Q: What does DFT (r2SCAN) give for about 10 Å of melt-quenched TaN sandwiched between fcc Ir(111) contacts (E_min of 3 small samples, layers bottom to top, close-packed rows parallel, leads mutually aligned) (remark: a learned potential made the glass; the film is partly ordered)?
A: The net Bader charge per unit area of the lower Ir is -6.6 e/nm², the total Bader net charge of the TaN divided by cross-sectional area is 13.5 e/nm² and the Bader charge transfer per unit area, top Ir (positive when this Ir donates electrons) is -6.9 e/nm².